First-principles data

With DD-r2SCANH, we obtain for Be2CuInTe4 (I-42m) a theoretical energy gap of 1.56 eV.
Calculations on Ba3Sc2Bi4 (C2/m) with evGW0@r2SCAN (remark: doubtful: the step to a band edge, which was taken from another method's bands, may not hold here) yield a theoretical energy gap of 1.08 eV.